When Ga substituting for Sn in LiScPdSn in F-43m (1 in 8) is calculated with r²SCAN, the substitutional energy is 0.49 eV.
We ran r²SCAN on Cu7Zn in Fm-3m and found that its a is 7.200 Å.